Computed values

compound; symmetry; system; theory; remark; isotropic hfcc for ¹⁹⁵Pt [MHz]
diamond cubic Si; Fd-3m; Pt on Si's site next to Zn on Si's site, charge -1, spin 1/2, about Cs symmetry, nucleus: Pt with 3 Si at 2.32 to 2.34 Å and 1 Zn at 2.54 Å, part of the defect and with the most spin; PBEsol on HSE06 geometries; "transition-metal guests' couplings missed their lab check; sensitive to the k-mesh; much of the isotropic part may be the PAW potential's error; rough, as it's sensitive to the k-mesh; the orbital term is left out, and may be large"; -62.3